## In₃YLa₂S₆ [C2/m], +1.5% biaxial strain in the (010) plane
WC results
hole eff. mass (directional harmonic avg.): 0.361 m_e

## Mg₂SrTe₃ [P-3m1]
r²SCAN results
hole eff. mass (directional harmonic avg.): 0.339 m_e
median energy of optical transitions: 5.016 eV

## ordered Cd₀.₄Mg₀.₆S₀.₆Se₀.₄ [Imm2], +1.6% biaxial strain in the (010) plane, other dimensions held
r²SCAN results
remark: doubtful
hole eff. mass (directional harmonic avg.): 0.558 m_e

## Zn₂PbCs₂S₄ [C2/m]
GGA-PBEsol results
hole eff. mass (directional harmonic avg.): 1.124 m_e

## LaH2Br [R-3m], +1.5% shear strain between [11-20] and [0001]
r2SCAN+D3(BJ) results
hole eff. mass (directional harmonic avg.): 0.565 m_e
strain-induced change in total energy: 0.121 meV atom⁻¹
tangential stress: 0.139 GPa

## ordered CuScSe₁.₇₅S₀.₂₅ [Imm2], on the lattice of Cu4In4Se7S
GGA-PBEsol results
hole eff. mass (directional harmonic avg.): 1.001 m_e

## HfBaSb₂O₈ [C2/m], -1.5% biaxial strain in the (001) plane
LMBJ results
remark: doubtful
hole eff. mass (directional harmonic avg.): 5.138 m_e

## C₇H₅P [Pc], -0.5% uniaxial strain along [010]
rVV10 results
remark: doubtful
hole eff. mass (directional harmonic avg.): 2.610 m_e

## In₂Ba₃P₄ [C2/c]
GGA-PBEsol results
hole eff. mass (directional harmonic avg.): 0.374 m_e

## C3H12BN [R3m]
rVV10 results
remark: doubtful
hole eff. mass (directional harmonic avg.): 3.327 m_e

## cubic perovskite strontium metasilicate, -1.5% biaxial strain in the (001) plane
TASK results
remark: doubtful
hole eff. mass (directional harmonic avg.): 1.059 m_e

## C6H6N4O2 [P-1]
LDA results
remark: doubtful
hole eff. mass (directional harmonic avg.): 4.915 m_e

## C₆H₂B₂Cl₂S₄ [P-1], at 2 GPa
r2SCAN+D3(BJ) results
remark: doubtful
hole eff. mass (directional harmonic avg.): 0.816 m_e

## bismuth sulfide [P2₁/c]
LDA results
hole eff. mass (directional harmonic avg.): 0.422 m_e

## K2TeF2Cl4 [I4/mmm]
r²SCAN results
remark: doubtful
hole eff. mass (directional harmonic avg.): 1.601 m_e

## Pb5TaSb3O15 [P3m1]
r²SCAN results
hole eff. mass (directional harmonic avg.): 5.064 m_e

## GaInS₃ [Cmc2₁], +1.2% biaxial strain in the (010) plane
rev-vdW-DF2 results
hole eff. mass (directional harmonic avg.): 0.764 m_e
strain-induced change in total energy: 2.295 meV atom⁻¹
direction-averaged in-plane stress σip (positive for tension): 1.432 GPa

## beta-O [R-3m], +1% biaxial strain in the (0001) plane
HSEsol results
remark: doubtful
hole eff. mass (directional harmonic avg.): 4.938 m_e

## calcium titanate [I4/m]
r²SCAN results
remark: doubtful
hole eff. mass (directional harmonic avg.): 3.184 m_e

## MgBa₂N₆Ge₆O₆ [R-3]
mBJ results
hole eff. mass (directional harmonic avg.): 3.089 m_e

## Sc2Al3InN6 [P1]
GGA-PBEsol results
remark: doubtful
hole eff. mass (directional harmonic avg.): 1.895 m_e

## Ba2ScAgO4 [P4/mmm]
r²SCAN results
hole eff. mass (directional harmonic avg.): 0.915 m_e
GH: 35.97 GPa
VRH Young's modulus: 95.38 GPa
second-order elastic constant C11: 172.0 GPa
second-order elastic constant C12: 51.43 GPa

## B-Ta2O5 [C2/c], -1.5% uniaxial strain along [100]
GGA-PBEsol results
remark: doubtful
hole eff. mass (directional harmonic avg.): 4.805 m_e

## sodium lanthanum titanate [P4/mmm], +1% biaxial strain in the (100) plane
GGA-PBEsol results
remark: doubtful
hole eff. mass (directional harmonic avg.): 1.212 m_e